DFT results

transition-state theory on HSE06-D3(BJ)//r2SCAN+rVV10 predicts that the reaction O-H* + Si2Cl6 → O-Si(SiCl3)Cl2* + HCl (first ligand exchange; SiCl3 = trichlorosilyl) on chlorinated α-Al2O3(0001), with 5.1 terminal Cl and 5.1 bridging OH per nm² (1.37 nm² cell) (remark: r2SCAN+rVV10 missed its lab check on barriers) has a decadic logarithm of the unimolecular rate constant (s⁻¹) for reaction of the adsorbed complex at 300 °C of -13.8 and a decadic logarithm of the unimolecular rate constant (s⁻¹) for reaction of the adsorbed complex at 400 °C of -10.0.
r2SCAN+rVV10 predicts that non-polar orthorhombic (Pbcn) HfO2 with Y on 6.25% of the cation sites and compensating vacancies on 1.56% of the O sites, with the dopants filling adjacent cation planes in turn, normal to the polar phase's c axis (no external stress, supercell composition Hf<sub>30</sub>Y<sub>2</sub>O<sub>63</sub>) has a Bader charge of Y (average) of 2.23 e, a Bader charge of Hf (average) of 2.73 e and a Bader charge of O (average) of -1.37 e.
HSE06 ΔSCF on r2SCAN+rVV10 geometries gives an N atom (in NH2; bonded to 2 H, and to Si of the surface) of reacted NH (turned into NH2 (with H from the slab, on Si)) on Si0.5Ge0.5(100)-(2×1), with one H on each dimer atom (coverage 0.82 per nm²) (remark: one random arrangement of the alloy; other products may be lower) a N 1s core ionization energy (relative to the vacuum level of the surface with no adsorbate, calibrated using one experimental peak) of 403.03 eV.
r2SCAN-D4/SMD//B3LYP-D4 gives NH<sub>2</sub>O⁻-induced Si–C bond scission in Si(OSiH<sub>3</sub>)(OH)<sub>2</sub>–CH<sub>3</sub> (low-k OSG cluster model) in aqueous solution (3 extra explicit H2O, [etchant] = 1 M, associative pathway) (remark: this method missed its lab check; the change with temperature is unreliable; B3LYP-D4 and ωB97M-V disagree, so the saddle may be misplaced) a log₁₀(k<sub>TST</sub>/s⁻¹) per bond (80 °C, [etchant] = 1 M) of -9.2.
rev-vdW-DF2 predicts that HCHO* decomposition to CH<sub>2</sub>* and O* on the (111) face of iridium carrying 3.1 acetylacetonate groups per square nanometer (1.61 nm² cell, acac: acetylacetonate) (remark: this method missed its lab check on clean surfaces' barriers; the layer rearranges into a higher form than its reference, and a lower one may exist; the layer has a lower arrangement that the search missed; the barrier may be too high, as the path starts above the reactants' lowest state; the search may have missed a lower arrangement of the layer) has an activation energy (E<sub>a</sub>) relative to the adsorbed reactant state of 1.46 eV.
optB88-vdW//rev-vdW-DF2 predicts that the reaction SiH2I2* → SiH2I* + I* on Si-terminated NbSi2(10-12) precovered with 16.3 F per nm² (1.53 nm² cell) (remark: the same calculation in rev-vdW-DF2 missed its lab check on clean surfaces' barriers; the layer has a lower arrangement that the search missed; the surface itself rearranges; the layer rearranges into a higher form than its reference, and a lower one may exist; may include a further rebuilding of the surface; only an estimate, as no saddle converged; it binds differently on the clean surface) has a change in transition-state energy from the clean surface, with both energies relative to the gas of 3.27 eV.
HSE06 gives a niobium substitutional on hafnium adjacent to a silicon substitutional on hafnium in monoclinic HfO<sub>2</sub> in P2<sub>1</sub>/c, no. 14 (charge -2, spin 1/2, about C1 symmetry, nucleus: Nb with 7 O at 2.09 to 2.30 Å, part of the defect and with the most spin) (remark: transition-metal guests' couplings missed their lab check; may be spin-contaminated; the orbital term is left out, and may be large) an anisotropic hyperfine constant b of ⁹³Nb (A∥ = a + 2b) of 56.1 MHz.
HSE06 gives the oxygen vacancy with an added hydrogen atom near the interface of SiO<sub>2</sub> deposited on the polar faces of GaN (1.2 Å inside the a-SiO<sub>2</sub> layer, measured from interface 1 with the Ga-face (0001) of GaN) (remark: one site in one model; the passivant doesn't stay bonded at the defect; includes a wider rearrangement of the stack; not checked against measurements) a binding energy (BE) relative to gas-phase atomic H (E<sub>F</sub> − E<sub>VBM</sub> = 0 in GaN, positive means bound) of 4.12 eV and a binding energy with respect to free atomic hydrogen for a mid-gap Fermi level in GaN (positive means favourable) of 2.52 eV.
harmonic transition-state theory on RPBE//rev-vdW-DF2 gives the reaction Rh(EtCp)(cod)* → Rh(cyclo[CH2CH2CHCHCH2CHCHCH])(EtCp)* + H* on Rh(111) precovered with 10.2 H per nm² (1.57 nm² cell, cod: 1,5-cyclooctadiene) (remark: any barrier to entering the layer is left out; may be too fast, as any rise to the separated fragments isn't counted) a log10(reaction probability per collision from the gas) at 300 °C, site blocking by the layer ignored of -15.6.
HSE06 + one-dimensional multiphonon theory predicts that substitutional germanium adjacent to substitutional indium in c-Si (total magnetization (μB): 1 for q = 0, 0 for q = -1) (remark: the carrier changes its orbital on the way; from an extrapolated curve; near or past the s-wave limit, so it only shows fast capture; such values missed their lab check badly, and real capture can be far faster) has a hole-capture cross section of the -1 charge state at 300 K, direct multiphonon process of 5.6e-13 cm², a hole-capture cross section of the -1 charge state at 150 K, direct multiphonon process of 1.1e-12 cm², a hole-capture cross section of the -1 charge state at 450 K, direct multiphonon process of 3.6e-13 cm², a C<sub>p</sub> (300 K, direct multiphonon capture, defect charge q = -1 before capture) of 8.8e-06 cm³/s and an activation energy of the hole capture cross section near 300 K for charge state -1 of -0.03 eV.
PBEsol (partly with r2SCAN force constants) + T-matrix and Boltzmann transport predicts that a silicon interstitial defect in bixbyite In<sub>2</sub>O<sub>3</sub> in Ia-3, no. 206 (+4 charge state, 1 × 10²⁰ defects per cm³, excluding phonon scattering by free carriers) (remark: the same calculation in r2SCAN missed its lab check on dopants that give free carriers; the defect's scattering is probably a little low) has a κ<sub>lat</sub> at 300 K with boundary scattering (L = 20 nm) of 2.72 W/(m K), a κ<sub>lat</sub> at 300 K with boundary scattering (L = 100 nm) of 3.89 W/(m K) and a κ<sub>lat</sub> at 300 K with boundary scattering (L = 1000 nm) of 6.09 W/(m K).
optB88-vdW//rev-vdW-DF2 predicts that the elementary step CH<sub>3</sub>CH<sub>2</sub>OH* → CH<sub>3</sub>CHOH* + H* on PF<sub>3</sub>-covered Ru(0001) with 2.9 preadsorbed PF<sub>3</sub> per nm² (surface cell area 1.02 nm²) (remark: not checked against measurements) has a ΔE<sub>rxn</sub> (species adsorbed separately) of 0.06 eV.